DFT results

- LiSrN₃ (space group C2/m): DFT-PBE net magnetic moment μ 0.00 μB/atom
- Eu(OH)Cl (space group R3m): r2SCAN+rVV10 net magnetic moment μ 1.75 μB/atom
- beta-BeO: DFT-PBE net magnetic moment μ 0.00 μB/atom
- CaGdCrO₄ (space group Aem2): DFT-r2SCAN net magnetic moment μ 0.00 μB/atom
- BC (space group P6₃mc): DFT-PBE net magnetic moment μ 0.00 μB/atom
- Pd₃Pb₂S₂ (space group Imma): DFT-r2SCAN net magnetic moment μ 0.00 μB/atom
- LiZr₂P₂N (space group P3̄m1): DFT-r2SCAN net magnetic moment μ 0.00 μB/atom
- ThCo2Ge2 (space group I4/mmm): DFT-r2SCAN net magnetic moment μ 0.35 μB/atom
- LiMo₃Se₃ (space group P3̄): r2SCANh net magnetic moment μ 0.00 μB/atom
- Cs₂PtTe₂ (space group Immm): r2SCAN+rVV10 net magnetic moment μ 0.00 μB/atom
- Lu2O2Se (space group P-3m1): r2SCAN+rVV10 net magnetic moment μ 0.00 μB/atom
- YbCu3Mn4O12 (space group Im-3): DFT-r2SCAN (remark: the magnetic order is undecided) net magnetic moment μ 0.45 μB/atom
- Cr2Si4O11 (space group R3): r2SCAN+U net magnetic moment μ 0.00 μB/atom
- LiMnAs (space group Pnma): r2SCAN+rVV10 net magnetic moment μ 0.00 μB/atom
- CaAg₄SnTe₄ (space group P3̄m1): HSEsol net magnetic moment μ 0.00 μB/atom
- Ti₃CoB₂ (space group Amm2): DFT-r2SCAN net magnetic moment μ 0.14 μB/atom